Ta2Co6B [Fm-3m, No. 225] by AM05 -> density of states within about 0.4 eV of the Fermi energy 0.620 states/eV per atom, largest on-site spin moment 0.000 μ_B
MgAu5Bi [P4/mmm, No. 123], Ag_Au defect (12-fold site), 1 of 20 replaced by HISS -> density of states within about 0.4 eV of the Fermi energy 0.293 states/eV per atom